Computed values

* CdZnSeTe (11-20) surface [R3m, #160], 6.6 Å thick layer: DFT (PBE) ionization potential (IP) 5.47 eV